Simulation summary

gas-phase abstraction Ti(CH3CH(CH3)O)4 + OH → Ti(CH3CH(CH3)O)3(CH3C(CH3)O) + H2O / ωB97X-D3(BJ) / Ti Hirshfeld charge (first product): 0.59 e / length of the newly formed O–H bond in the second product: 0.96 angstrom / O-H Mayer BO (bond formed, product 2): 1.00 / Hirshfeld charge at the O center of the second product: -0.33 e